DFT results

Crystal & Space group & Method & L* value & Redness (a*) & Yellowness (b*) & Chroma in the CIE L*a*b* colour space \\
\hline
CuPt$_{4}$Y$_{2}$P$_{3}$ & P$\bar{4}$m2, #115 & r²SCAN & 72 & 0.00 & 3 & 3 \\
Al$_{6}$PtCa & P4/mmm, #123 & r²SCAN & 78 & -4 & -2 & 5 \\